PBEsol run on PdAu6Sn (I4/mmm) finished: bulk modulus B0 = 160 GPa
r2SCAN run on trigonal intermetallic CoAuCu₄Sn₆ (P-3m1) finished: electronic DOS in a window of about ±0.4 eV centered on the Fermi energy = 0.412 states/eV per atom
vdW-DF-C09 run on triclinic Na₂H₁₆SO₁₂ (P-1), (001) biaxial strain, ε = +1.5% finished: CBM effective mass = 0.53 m_e
r2SCAN run on rhombohedral intermetallic NpNi₂ (R-3m), +1% [0001] uniaxial strain finished: net magnetization = 0.00 Bohr magnetons per atom [observed: unstrained NpNi2 (cubic Laves phase (MgCu2 type), Fd-3m): saturation moment per atom = 0.333 μB (magnetization)]
HSE06 run on LuFeGe2 (Cmcm), -4.5% biaxial strain in the (001) plane, other dimensions held (remark: doubtful: the k-mesh, or the interpolation on it, may be too coarse) finished: electronic DOS in a window of about ±0.2 eV centered on the Fermi energy = 0.525 states/eV per atom
r2SCAN run on monoclinic In₅GaAs₂Sb₄ (Cm), (010) biaxial strain, ε = +0.5% finished: theoretical E_gap = 0.00 eV
LDA run on tetragonal LaMnNP (P4/nmm) (remark: doubtful) finished: elastic constant C44 = 91.33 GPa, magnetocrystalline anisotropy energy (positive for an easy axis) = 0.004 meV atom⁻¹, uniaxial magnetocrystalline anisotropy constant Ku (positive for easy axis) = 0.042 MJ/m³, element-resolved orbital moment for the most magnetic element = -0.001 μ_B, Poisson's ratio (Voigt–Reuss–Hill average) = 0.283, polycrystalline P-wave velocity = 6.657 km/s
MS0 run on monoclinic OsS₂Br₁₂ (C2/m), under 1.5 GPa finished: theoretical E_gap = 0.32 eV